formula; space group; functional; formation energy from the elements [eV/atom]
FeCo; No. 62; DFT (r2SCAN); 0.01